Task: estimate the r²SCAN+rVV10 result for an N atom (bonded to 2 C and Zr, and to Si of the surface; one of 3 alike) of intact adsorbed ZrCp(NMe2)3 on β-Si3N4 (0001) surface without adsorbates (coverage 0.67 per nm²) (remark: the surface is metastable, as it has a lower form; partly dissociated, with a bond stretched by over 18%).
Answer: shortest N-C bond distance 1.48 Å, max. N-C bond distance 1.49 Å, d(N–Zr) 2.40 Å, nitrogen–silicon bond distance to the surface 1.80 Å and perpendicular height above the outermost heavy atom of the adsorbate-free substrate 1.4 Å

Task: estimate the binary-encounter-Bethe (BEB) theory on G0W0 levels//ωB97X-D3(BJ) result for gaseous SbF5 (name: antimony pentafluoride) (remark: not checked against measurements).
Answer: total ionization cross section at an incident electron energy of 500 eV 5.34 Å² and total ionization cross section at an incident electron energy of 1000 eV 3.41 Å²

Task: estimate the PBEsol ΔSCF on r²SCAN+rVV10 geometries result for an O atom (in OH; bonded to H, and to 3 Ta of the surface; one of 2 alike) of reacted H2O2 (split into 2 × OH (on Ta)) on pristine Ta(110) (coverage 0.81 per nm²) (remark: other products may be lower).
Answer: O 1s binding energy (referenced to the Fermi level, calibrated to one measured line) 532.90 eV

Q: What does r²SCAN ΔSCF on r²SCAN+rVV10 geometries give for a surface Al atom (bonded to 3 N, and to Cl of the adsorbate; 1.8 Å below the adsorbate-free surface's top heavy atom; one of 2 alike) beside intact adsorbed SiH2Cl2 on AlN(0001) with 3/4 ML of F (1 ML = one per top-layer Al atom) (coverage 1.00 per nm²) (remark: its lab check passed, but had no case like this; the slab has an unscreened polarization field; the slab's own field lowers the top's lines by roughly 0.55 eV against the substrate's; at best metastable, as a reacted form is lower; a bond of the surface opens)?
A: The Al 2p3/2 relative binding energy (substrate line set to zero) is 0.39 eV and the initial-state component of the Al 2p3/2 binding energy shift with respect to the substrate line is 0.29 eV.

Task: estimate the transition-state theory on r²SCAN+rVV10 result for the reaction Si3H8(g) → Si3H7* + H* (dissociative adsorption) at neighbouring atoms of two dimers in one row (bare Si and bare Si) on otherwise H-saturated Si(001)(2×1) (2.36 nm² cell) (remark: this method missed its lab check on barriers).
Answer: log10 r (r in s⁻¹ per free site), from the gas phase at 1 Torr and 400 °C 3.3, log10 r (r in s⁻¹ per free site), from the gas phase at 1 Torr and 600 °C 2.6, log10 r (r in s⁻¹ per free site), from the gas phase at 1 Torr and 800 °C 2.2, log10 r (r in s⁻¹ per free site), from the gas phase at 1 Torr and 1000 °C 2.0, log10 of the rate constant in s⁻¹ from the adsorbed state at 400 °C 11.8 and log10 of the rate constant in s⁻¹ from the adsorbed state at 600 °C 11.9

Task: estimate the DFT-HSE06 result for a vacancy of Ge in alpha-quartz GeO2 [P3121] (net spin 0 μB at charge -2 and 1 μB at charge -3, in a metastable form at charge -2) (remark: a lower electronic state was found; one charge is never the lowest (negative U); an unsure charge correction; one vibration describes it poorly; such values missed their lab check).
Answer: Huang–Rhys factor in charge state -2, starting from the geometry of charge state -3 85, effective vibrational quantum ħΩ at charge -2 along the generalized coordinate Q between charge states -2 and -3 52 meV and effective vibrational quantum ħΩ at charge -3 along the generalized coordinate Q between charge states -2 and -3 20 meV

Task: estimate the r²SCAN+rVV10//rev-vdW-DF2 result for the reaction Al(CH3CH(CH2)CH3)3(g) + 1/4 [CuCl]4(g) → Cu(s) + Al(CH3CH(CH2)CH3)2Cl(g) + CH3C(CH2)CH3(g) + 1/2 H2(g) (remark: this method missed its lab check, putting depositions too far uphill).
Answer: reaction energy (electronic) -0.68 eV, reaction free energy ΔG(T = 200 °C, pi = 1 bar for each gas) -1.69 eV, reaction free energy ΔG(T = 300 °C, pi = 1 bar for each gas) -1.88 eV and reaction free energy ΔG(T = 400 °C, pi = 1 bar for each gas) -2.06 eV

Q: What does DFT-PBEsol give for rs-CaO (16-f.u. supercell, 4 Ca replaced with Sr) (one quasi-random cell, stress-free, space group Fmm2, pseudocubic axes a ≤ b ≤ c, single domain at 0 K and fixed strain) (remark: not checked against measurements)?
A: The differential permittivity along c averaged over fields from −1 to +1 MV/cm is 19.0, the induced polarisation along the c axis at 1 MV/cm is 1.59 μC/cm2 and the volumetric capacitive energy density at 1 MV cm⁻¹ along c is 0.80 J/cm³.

Task: estimate the DD-r²SCAN result for substitutional Sc on the Al site (Sc_Al) in α-alumina [No. 167] (in its lowest form at each charge) (remark: the supercell may bias an open shell's anisotropy; not checked against measurements).
Answer: minimum principal component of the elastic dipole tensor, charge state -1, Fermi level at the valence band maximum (positive for expansion) 9.2 eV, middle principal elastic dipole moment at charge -1, Fermi level at VBM (sign convention: positive expands the crystal) 22.9 eV and maximum principal elastic dipole, charge -1, EF − E_VBM = 0 (positive for expansion) 24.1 eV

Q: What does PBEsol ΔSCF on HSE06 geometries give for an O atom (bonded to 3 Al at 1.75 to 1.88 Å; 4.2 Å from the defect's centre; 5.3 Å into the amorphous Al2O3 from the other interface) at interstitial H (charge +1; 5.1 Å into the amorphous Al2O3 from the interface) in a stack of bilayer of a-Al2O3 on top of a-SiO2 (remark: atoms' shifts narrowly missed their lab check; one small model of the interface; includes a wider rearrangement of the stack)?
A: The core-level shift (CLS) of O 1s from its mean binding energy inside the pristine (defect-free) amorphous Al2O3 is 0.89 eV, the oxygen 1s chemical shift excluding final-state screening, referred to the average photoemission line inside the amorphous Al2O3 film without the defect is 0.94 eV and the ΔBE(O 1s), final-state component, w.r.t. avg. BE inside defect-free a-Al2O3 is -0.05 eV.

Task: estimate the G0W0@ωB97X-D3(BJ)//ωB97X-D3(BJ) result for gaseous SiCl3(OSiH3) (name: trichloro(siloxy)silane).
Answer: negative of the energy of occupied level 1 relative to vacuum, counted from the highest, degenerate levels grouped 12.0 eV, negative of the energy of occupied level 2 relative to vacuum, counted from the highest, degenerate levels grouped 12.1 eV, negative of the energy of occupied level 3 relative to vacuum, counted from the highest, degenerate levels grouped 12.6 eV, negative of the energy of occupied level 4 relative to vacuum, counted from the highest, degenerate levels grouped 13.1 eV, negative of the energy of occupied level 5 relative to vacuum, counted from the highest, degenerate levels grouped 14.2 eV and negative of the energy of occupied level 6 relative to vacuum, counted from the highest, degenerate levels grouped 15.6 eV

Q: What does r²SCAN with HSE06 band edges give for a P interstitial (P_i) in orthorhombic silicon carbodiimide nitride [No. 41] (with the pure elements as reservoirs) (remark: a lower state may be missing; not checked against measurements)?
A: The E_form (EF at midgap) is 3.32 eV and the most stable charge state with the Fermi level at midgap is -1 e.

Task: estimate the r²SCAN+rVV10 result for the etch step *MoI + *I → MoI2(g) (the Mo is an adatom, and takes I from the terrace) on Mo(110) with a terrace I coverage of 0.9 nm⁻² (1.12 nm² cell).
Answer: Bader atomic charge of the reacting molybdenum atom in the transition-state structure 0.10 e and Bader atomic charge of the reacting iodine atom in the transition-state structure -0.48 e

Task: estimate the LAK on r²SCAN geometries result for an O atom (bonded to 2 In and 2 Ga; 3.66 Å from the defect) at interstitial H (charge +1; as a hydroxyl; nearest metals Ga at 2.5 Å, Ga at 2.7 Å, Ga at 2.7 Å, In at 2.7 Å and Ga at 3.3 Å) in amorphous In-Ga-O with In:Ga = 1:2 (remark: such values missed their lab check; a learned potential made the glass).
Answer: ¹⁷O quadrupolar coupling constant C_Q 4.26 MHz

Q: What does rev-vdW-DF2//r²SCAN+rVV10 give for the reaction HCl(g) → HCl(surface, split or whole) on (0001) surface of GaN, three quarters of its topmost gallium atoms capped by NH2 and the remainder by NH3, following adsorption of 5.7 HCl per square nanometer (1.05 nm² cell) (remark: not checked against measurements; a rebuilt layer, which a real surface needn't reach; the polar slab has an unscreened field)?
A: The avg. reaction energy, zero to current coverage is -1.50 eV and the average reaction energy from 3.8 per nm² to this coverage is -1.67 eV.

Q: What does DFT-r2SCAN give for a Ga atom (bonded to 4 O; 3.70 Å from the defect) at interstitial H (charge -1; as H on metal; nearest metals Ga at 1.6 Å, Zn at 1.8 Å, Zn at 3.0 Å, Ga at 3.4 Å and Ga at 3.4 Å) in amorphous Ga-Zn oxide (Ga:Zn = 2:1) (remark: not checked against measurements; a learned potential made the glass; usually not the lowest form at this charge; without the cell's charged background, about 0.2 eV higher per unit of positive charge; with the core hole its sign may differ)?
A: The initial-state ΔBE(Ga 1s) vs. the Ga mean in the defect-free film is 0.01 eV and the initial-state Ga 1s core-level binding energy shift relative to the same atom in the defect-free structure is 0.03 eV.

Task: estimate the RPBE//r²SCAN+rVV10 result for the reaction O-SiH2Me* + H2O → O-SiHMe(OH)* + H2 (co-reactant's ligand exchange; following O-H* + SiH3Me → O-SiH2Me* + H2; the grafted Si is bonded to one O of the surface) on non-crystalline SiO2 bearing 4.1 surface OH groups per nm² (1.45 nm² cell) (remark: r2SCAN+rVV10 missed its lab check on barriers; one patch of a glass that a learned potential made).
Answer: Ea (from the adsorbed state) 1.43 eV, ETS relative to the separated reactants 1.17 eV and activation barrier for the reverse reaction, starting from the adsorbed products 2.21 eV

Q: What does DFT-HSE06 give for interstitial F near the interface of amorphous Al2O3 on amorphous InGaZn4O7 (7.0 Å into the amorphous InGaZn4O7 from interface 1, bonded to 1 In + 1 Zn at charge +1, bonded to 1 In + 1 Zn at charge -1) (remark: one site in one model; involves a charge at which the stack's own anions bond to each other; this method missed its lab check; includes rebonding)?
A: The mass-weighted atomic displacement on charge capture or emission, ΔQ (+1/-1) is 11.0 amu^½ Å.

Q: What does RPBE ΔSCF on r²SCAN+rVV10 geometries give for an O atom (in Cl4MoO; bonded to Mo, and to Ta of the surface) of reacted MoOCl4 (split into Cl4Mo (on N and Ta) and O (on Ta)) on clean (100) facet of the cubic polymorph of TaN (distorted structure) (coverage 0.65 per nm²) (remark: not checked against measurements; the thin slab distorts; the surface is metastable, as it has a lower form; the slab is probably too thin, so it may be 0.4 eV off; other products may be lower)?
A: The O 1s binding energy shift relative to O bonded to Mo in gas-phase MoOCl4 (work function of the adsorbate-free surface added) is -5.50 eV.

Task: estimate the r²SCAN-D4//ωB97X-D3(BJ) result for the gas-phase silylation reaction ReF6 + Si2Cl6 → Re(SiCl3)F5 + SiCl3F (remark: not checked against measurements; strong spin-orbit coupling is left out).
Answer: enthalpy of reaction at 298 K -60.6 kJ mol⁻¹

Task: estimate the r²SCAN on r²SCAN+rVV10 geometries result for a surface O atom (bonded to 3 Hf, and to Co of the adsorbate; 1.3 Å below the adsorbate-free surface's top heavy atom) beside the adsorbed product of the step O-H* + CoCp2 → O-Co(C5H5)* + CpH on monoclinic HfO2(-111) hydroxylated to 2.3 bridged and 2.3 terminal OH groups/nm² (coverage 0.76 per nm²) (remark: the product may have lower forms; less sure, as electrons probably drifted into a level that the hole pulls down).
Answer: O Bader charge (core-hole state, incl. hole charge) -0.82 e

Task: estimate the r²SCAN molecular dynamics result for a recoiling Si atom in disilicon dinitride oxide (sinoite structure, axes c < b < a, bonded to 3 N and 1 O, 200-atom cell at 0 K, kicked along [0.4 -1 0.14], 32° from pointing at a bonded neighbour, on a line that passes 0.5 Å from the Si atom 3.0 Å ahead, one trajectory after a recoil of 56.3 eV).
Answer: displacement of the primary knock-on atom from its lattice site at 413.24 fs 1.22 Å

Task: estimate the r²SCAN+rVV10 result for Si-doped wurtzite Zn0.67Mg0.33O with Si on 2.08% of cation sites and charge-compensating vacancies on 2.08% of cation sites (stress-free, one quasi-random Zn30Mg16SiO48 cell, lowest unconstrained path found for polarization reversal in 48 formula units).
Answer: V/N_cation at the transition state 22.51 Å³, c/a ratio at the transition state 1.341 and theoretical band gap (at the transition state) 1.66 eV

Task: estimate the PBEsol ΔSCF on r²SCAN+rVV10 geometries result for a Hf atom (bonded to 3 N and 5 C) of intact adsorbed HfCp(NMe2)3 on pristine Pt(111) (coverage 0.94 per nm²) (remark: not checked against measurements; less sure for a transition metal in a compound).
Answer: core-level Hf 4f7/2 binding-energy shift (relative to Hf bonded to 3 N and 5 C in gaseous HfCp(NMe2)3, after adding the adsorbate-free surface's work function) 1.54 eV